multilayer MoSe2 (N = 4) in the AbA–CaC–AbA–BaB stacking arrangement, sites lettered from the bottom, anions in capitals; r2SCAN+rVV10 (remark: not checked against measurements); average electrostatic potential at the atoms of layer 2 relative to those of layer 1 (layers numbered from the bottom) 53.7 mV; interlayer electron transfer from layer 1 up to layer 2 -1.56 ×10¹² cm⁻²; average electrostatic potential at the atoms of layer 3 relative to those of layer 2 (layers numbered from the bottom) -47.3 mV; interlayer electron transfer from layer 2 up to layer 3 1.53 ×10¹² cm⁻²; average electrostatic potential at the atoms of layer 4 relative to those of layer 3 (layers numbered from the bottom) -8.7 mV; interlayer electron transfer from layer 3 up to layer 4 0.08 ×10¹² cm⁻²
cubic BAs (space group F-43m), intrinsic-type stacking fault on the (111) plane, with 10×10²⁰ free electrons per cm³; r2SCAN (remark: not checked against measurements); fault energy per unit area 73.8 mJ/m²
Cl on O's site in amorphous In-Ga oxide (In:Ga = 1:2), at an O site originally bonded to Ga at 1.84 Å, Ga at 1.88 Å, In at 2.17 Å, Fermi level at the conduction band minimum, against ½Cl2 and ½O2; r2SCAN (remark: a learned potential made the glass; not checked against measurements; one site in one model); energy of formation for charge state +1 2.03 eV
the gas-phase reaction Sc(Me-amd)Cp2 → Sc(CH3NC(CH3)NCH2)Cp2 + H, Me-amd: N,N'-dimethylacetamidinate; a collision-limit estimate on PBE0-D3(BJ) with Lindemann falloff (remark: not checked against measurements); log10 of the upper-bound first-order rate constant (s⁻¹) at 300 °C under 100 Pa of N2 -14.6
the gas-phase reaction GeF4(NMe3) → GeF4 + NMe3; a collision-limit estimate on r2SCAN-D4//PBE0-D3(BJ) (remark: not checked against measurements); log10 of the upper-bound first-order rate constant (s⁻¹) in the high-pressure limit at 200 °C 8.0; log10 of the upper-bound first-order rate constant (s⁻¹) in the high-pressure limit at 300 °C 9.8; log10 of the upper-bound first-order rate constant (s⁻¹) in the high-pressure limit at 400 °C 11.1
bare amorphous InGaZnO4, Cl atom (in ClMoO2; bonded to Mo) of reacted MoO2Cl2 (split into ClMoO2 (on Ga and O) and Cl (on Zn)), coverage 0.86 per nm²; r2SCAN+rVV10 (remark: one small patch, and a learned potential made the glass; other products may be lower); interatomic distance between bonded Cl and Mo atoms 2.23 Å; vertical position with respect to the top non-H surface atom prior to adsorption -0.1 Å
the gas-phase dissociative electron attachment e⁻ + BBr3(PMe3) → BBr3⁻ + PMe3; ωB97M-V//ωB97X-D3(BJ) (remark: not checked against measurements); thermodynamic threshold energy at 0 K 0.72 eV
4H-SiC, C_Si–V_Si complex, 4H polytype, charge -3, spin 1/2, on the hexagonal site of Si and the quasi-cubic site of Si, about Cs symmetry; PBEsol on HSE06 geometries; spin population summed over all C atoms 0.93 electrons; spin population summed over all Si atoms 0.07 electrons